Simulation summary

We ran ωB97M-V//r2SCAN+rVV10 on the reaction SiCl2(g) + Cl* → SiCl3* (insertion in a surface bond) at a surface Si atom on Cl-terminated Si(001)-(2×1) under −1.5% in-plane strain (2.29 nm² cell) (remark: not checked against measurements) and found that its barrier height referenced to the adsorbed state is 0.58 eV, its relative energy of the transition state (zero = separated reactants) is 0.26 eV, its energy barrier of the reverse step is 1.65 eV and its overall activation energy, largest rise from any state to a later one is 0.58 eV. When the reaction C5H9O2* + H2 → tBuCOOH + H* at a full inhibitor layer of pivalic acid (bound by tBuCOOH + OH* → C5H9O2* + H2O; 0.7 per nm²) on methyl-terminated amorphous SiO2 with residual OH (2.8 Si-CH3 and 1.4 OH per nm²), a model of SiOCH (1.45 nm² cell) is calculated with ωB97M-V//r2SCAN+rVV10 (remark: r2SCAN+rVV10 missed its lab check on layers' densities and losses; one patch of a glass that a learned potential made; the slab may have a lower form), the surface reaction barrier starting from the adsorbed state is 1.96 eV, the ΔETS (vs. separated reactants) is 1.85 eV, the energy of the adsorbed products relative to the separated reactants is 0.81 eV, the E(separated products) − E(separated reactants) is 1.23 eV and the desorption energy of the gaseous by-product is 0.42 eV. When the etch step (*Si)2GeCl2 + Cl(g) → (*Si)GeCl3 + *Si• (Cl• breaking the Ge-Si back bond, from the Ge side; once the site has reacted with 1 Cl2) on Si0.5Ge0.5(100)-(2×1), with one Cl on each dimer atom (at a site where one Ge atom starts bonded to Cl at 2.14, Cl at 2.24, Si at 2.37, Si at 2.46 Å, 1.22 nm² cell) is calculated with HSE06-D3(BJ)//r2SCAN+rVV10 (remark: this method missed its lab check on barriers; includes the strain of a crowded layer; its electronic state is in doubt; one random arrangement of the alloy; semilocal DFT tends to lower or remove radicals' barriers; the etchant has already bound at the start; the path was followed in a higher electronic state; the saddle may be that of another motion), the Ea from the initial state of the path is 0.12 eV. When the etch step (*N)2(*NH)Si(NH2) + HF(g) → (*N)2SiF(NH2)···*NH2 (HF adding across the Si-N back bond (to *NH), with a neighbouring group of the surface as the proton's relay) on amorphous Si3N4 slab bearing 4.3 NH2 and 4.3 NH per square nanometer of surface (at the Si that starts bonded to N at 1.71, N at 1.71, N at 1.81 and N at 1.85 Å, 1.16 nm² cell) is calculated with HSE06-D3(BJ)//r2SCAN+rVV10 (remark: r2SCAN+rVV10 missed its lab check on barriers; a higher saddle may lie on the way; its edge-sharing tetrahedra may be unusually reactive; one patch of a glass that a learned potential made; one site of one small amorphous model; the saddle covers only a later part of the step; the surface is metastable, as it has a lower form), the Ea from the start of the path is 1.67 eV and the transition state energy ETS referenced to the free reactants is 0.81 eV.